DFT results

| Crystal | Space group | System | Theory | Remark | Result | expt. |
|---|---|---|---|---|---|---|
| Ag2BaGeS4 | I-42m | - | r2SCAN meta-GGA | - | density 4.85 g/cm³; energy above the convex hull of competing phases -33 meV atom⁻¹; cohesive energy per atom 3.87 eV atom⁻¹ | density = 4.898 g/cm³ (tetragonal, calculated from X-ray cell) |
| IrNaSe2(0001) surface | P-3m1 | - | r²SCAN+rVV10 | - | ionisation energy 2.10 eV | - |
| Fe6SiB2 | Immm | - | r2SCAN meta-GGA | - | site magnetic moment (max.) 2.53 μ_B; magnetization 1.76 T; magnitude of the spin polarization at the Fermi level 39 %; energy by which FM order is favored over the best competing order 95 meV per magnetic atom | - |
| Ge2Li2S5 | Imm2 | - | r²SCAN+rVV10 | - | static dielectric constant used in the polaron calculation 7.2; average LO phonon energy 45 meV | - |
| CaCu2Si(10-13) surface | P6_3/mmc | - | r2SCAN meta-GGA | - | γ_surf 1.15 J m⁻² | - |
| CaGeLi2SnTe4 | Cm | - | HSEsol | - | theoretical minimum vertical gap between the valence and conduction bands 1.18 eV; theoretical Eg (with SOC) 1.04 eV; density 5.14 g/cm³; energy above the convex hull of competing phases 50 meV atom⁻¹ | - |
| AlAs4BeInSi | I-4 | - | r²SCAN+rVV10 | - | theoretical band gap Eg 1.38 eV | - |
| HgNa2O4Si | I-42m | - | r2SCAN meta-GGA | - | theoretical minimum vertical gap between the valence and conduction bands 2.36 eV | - |
| TaCuSi | P4/nmm | (112) surface | r2SCAN meta-GGA | - | γ_surf 2.19 J m⁻² | - |
| ZnGaPS | Pmm2 | - | HSE06 with spin-orbit coupling where it matters, over all directions | - | electron band mass 0.25 mₑ | - |
| FeNiSb6 | Pn-3 | temperature: 300, grain: 50 | Boltzmann equation in PET-MAD, on a structure that the potential relaxed and DFT didn't | - | wave-like tunneling fraction of κL at 300 K from the Boltzmann transport equation with a machine learning potential 2.21 %; four-phonon scattering fraction for heat-carrying phonons at 300 K (BTE, MLIP) 2.8 %; cutoff MFP giving half of the total lattice thermal conductivity at 300 K by the BTE with a machine-learned force field 156.4 nm; a-axis lattice thermal conductivity at 300 K (BTE, machine-learned potential) 6.80 W/mK; κ_lat along the b axis at 300 K from the phonon Boltzmann equation with a machine-learned potential 6.80 W/mK; lattice thermal conductivity along the c axis at 300 K (BTE, MLIP) 6.80 W/mK | Fe0.5Ni0.5Sb3 (alloy, skutterudite, Im-3): thermal conductivity = 3 W/(m K) (lattice part, approximate) |
| PbZrO3 | Pbam | - | r²SCANh | without LO-TO splitting | highest Γ-point phonon frequency 790 1/cm | - |
| Au2MgO4 | C2/c | temperature: 300 | r2SCAN meta-GGA | - | r2SCAN Boltzmann-transport lattice thermal conductivity κl along the best-conducting direction at 300 K 7.30 W/mK; Tr(κL)/3 of the isotopically pure material at 300 K (BTE, r2SCAN functional) 5.73 W/mK; Γ_4ph/Γ_total of heat-carrying phonons at 300 K (r2SCAN, BTE) 9.6 %; κ-weighted median phonon MFP (r2SCAN, BTE, 300 K) 34.9 nm; κph,a (300 K, r2SCAN BTE) 5.01 W/mK; κph(300 K) parallel to b from the Peierls–Boltzmann equation at the r²SCAN level 4.85 W/mK | - |
| GaO4V | Cmcm | - | a fit to the RPA's screening (on r²SCAN's bands) | - | inverse screening length μ 1.42 Å⁻¹ | - |
| Ge3N4 | P31c | temperature: 300 | Boltzmann equation in r²SCAN | - | average lattice thermal conductivity at 300 K from the Boltzmann transport equation with r2SCAN 45.78 W/mK; r2SCAN BTE phonon thermal conductivity κph in the direction of poorest heat conduction at 300 K 39.06 W/mK; max-to-min anisotropy ratio of the phonon thermal conductivity at 300 K from r²SCAN BTE calculations 1.52; average frequency-normalised phonon linewidth at 300 K (Boltzmann transport, r2SCAN) 0.21 %; relative coherence contribution to the lattice thermal conductivity at 300 K (BTE, r2SCAN) 0.79 % | - |
| Os8Al4Ge3Si6 | C2/c | - | r2SCAN meta-GGA | - | mean atomic volume 14.3 A^3/atom | - |
| NiPtS2Cl2 | R-3m | - | r²SCAN+rVV10 | the magnetic order is undecided | net magnetization 0.33 Bohr magnetons per atom | - |
| InSe3Si | R-3 | - | rev-vdW-DF2 | - | formation energy -0.48 eV atom⁻¹ | - |
| Li3N2Y | Ia-3 | - | r2SCAN meta-GGA | - | K0 86 GPa | - |
| Cl46Ge7PdRb16 | I4/mmm | - | r²SCAN+rVV10 | - | net magnetization 0.00 Bohr magnetons per atom | - |
| C3Nb2Zr | Immm | - | r2SCAN meta-GGA | - | net magnetization 0.00 Bohr magnetons per atom | - |
| ScIn5O8 | R-3m | - | r²SCAN+rVV10 | - | theoretical minimum vertical gap between the valence and conduction bands 0.89 eV | - |
| MgPtIn | F-43m | - | r²SCAN, for the best-conducting or the mean polarisation | above a zero of ε1 at 3.90 eV that is too damped to count | lowest plasmon energy (best-conducting or mean polarization) 6.99 eV | - |
| BSc2SeSi | P6_3/mmc | spin-orbit: if heavy | r2SCAN meta-GGA | - | electrical resistivity of a square nanowire 8 nm wide at 300 K (r2SCAN, with any SOC correction) 27.5 μΩ cm | - |
| Fe4Ni3 | P-1 | - | Meep, on r²SCAN | - | dense L/S contrast of the mask 94.1 %; mask's best-focus shift between two pitches 12.5 nm | - |
| Cu8MgO16Y3 | P1 | element: Mg | harmonic phonons (r²SCAN+U, with PBEsol+U's Born charges) | - | r2SCAN+U frequency of the lowest zone-center optical mode (imaginary reported as negative) 101 1/cm; highest Γ-point phonon frequency without LO-TO splitting (r2SCAN+U) 671 1/cm; r2SCAN+U frequency of the lowest cell-doubling zone-boundary phonon (imaginary modes listed as negative) 51 1/cm; r2SCAN+U most negative phonon frequency (0 if no imaginary modes) 0 1/cm; maximum phonon frequency ω_max calculated with r²SCAN+U 676 1/cm; average phonon frequency (r2SCAN+U) 358 1/cm | - |
| Tl2Nb2O7 | Ima2 | - | SCAN | - | net magnetization 0.00 Bohr magnetons per atom | - |
| B4HfMn | Cmmm | - | r2SCAN meta-GGA | - | site magnetic moment (max.) 1.74 μ_B; magnetization 0.00 T; magnitude of the spin polarization at the Fermi level 0.00 %; energy by which FM order is favored over the best competing order -29 meV per magnetic atom | - |
| OsRe14Ru | P-6m2 | - | r2SCAN meta-GGA | - | net magnetization 0.00 Bohr magnetons per atom | - |
| Ba5FGe4H5Pd2Rh2 | I-4m2 | - | DFT (PBEsol) | - | formation energy -0.88 eV atom⁻¹ | - |
| Ge2PbRh3 | P6/mmm | - | r2SCAN meta-GGA | - | mean atomic volume 17.6 A^3/atom | - |
| C3Si4(321) surface | I2_13 | - | r2SCAN meta-GGA | may be polar | γ_surf 2.17 J m⁻² | - |